{"compound": "InGa2PAs2", "space_group": "P3m1", "method": "HSE06", "theoretical widest band gap in the vicinity of the Fermi level [eV]": 0.697, "theoretical HOMO-LUMO gap [eV]": 0.697}